When Ge2SSe [Pmn21] is calculated with rev-vdW-DF2, the volume per atom is 22.2 A^3/atom.
When Sn$_2$S$_3$Te [Ima2, #46] (+3% shear strain between [100] and [001]) is calculated with DFT-PBE, the elastic strain energy is 1.051 meV atom⁻¹ and the shear stress τ is 0.420 GPa.
As measured, KMgF3 (Pm-3m) has a Poisson's ratio of 0.233 (perovskite, single crystal, 293 K, Hill average of single-crystal constants, ultrasonic pulse), a longitudinal speed of sound of 6.62 km/s (perovskite structure, polycrystal), a transverse speed of sound of 3.934 km/s (perovskite, single crystal, 293 K, Hill average of single-crystal constants, ultrasonic pulse) and a Debye temperature of 557 K (cubic perovskite, 298 K, from elastic constants, from room-temperature elastic constants, Hill average, ultrasonic pulse). When perovskite KMgF3 [Pm-3m] is calculated with PBE+D3(BJ), the Voigt-Reuss-Hill Poisson ratio ν$_{VRH}$ is 0.232, the longitudinal acoustic velocity (polycrystalline average) is 6.615 km/s, the speed of sound (shear waves, polycrystal) is 3.908 km/s and the θ$_D$ from elastic constants is 549.9 K.
We ran PBE0@PBE on Rb$_5$PI$_2$ [P4/mmm, #123] (at 0.5 GPa) and found that its calculated lowest direct band-gap energy E$_{dir}$ is 2.139 eV.
We ran PW91 on a sheet of VSnSe$_4$ (-0.75% biaxial strain in its plane) and found that its net magnetization is 0.16 Bohr magnetons per atom.
We ran PET-MAD-S 1.6+D3(BJ) (machine-learned potential) on Se$_3$Cl$_2$ [P2$_1$/c, #14] (-1.2% uniaxial strain along [100]) and found that its volume per atom is 26.0 A^3/atom.
When Zn$_2$GaSi [Fm$\bar{3}$m, #225] (at 8 GPa) is calculated with MACE-MPA-0 (machine-learned potential), the volume per atom is 15.1 A^3/atom.
When a sheet of WMoTe$_4$ (+1% biaxial strain in its plane) is calculated with SevenNet-l3i5 (machine-learned potential), the lowest optical-branch frequency at the BZ center (negative for an imaginary mode) is 52.64 cm-1.